Simulation summary

formula; space group; system; theory; remark; ¹⁷O A-tensor eigenvalue of smallest magnitude [MHz]; ¹⁷O principal hyperfine coupling constant (middle by magnitude) [MHz]; largest-magnitude principal value of the ¹⁷O hyperfine tensor [MHz]; core-polarization contribution to the ¹⁷O isotropic hyperfine coupling constant [MHz]
alpha-quartz SiO2; P3221; As on Si's site next to As on Si's site, charge +1, spin 1/2, about C1 symmetry, nucleus: O with 1 Si at 1.66 Å and 1 As at 1.68 Å, 4.41 Å from the atom with the most spin; HSE06; this charge is never the stable one; -3.82; -3.96; -12.1; 2.00
m-hafnium oxide; -; complex formed by an oxygen vacancy and a substitutional titanium impurity at the hafnium site, charge -2, spin 1, on the O site with 4 Hf at a mean 2.20 Å, about C1 symmetry, nucleus: O with 2 Hf at 1.98 to 2.04 Å and 1 Ti at 2.17 Å, 2.17 Å from the atom with the most spin; HSE06; -; 1.28; 2.98; 3.49; 0.12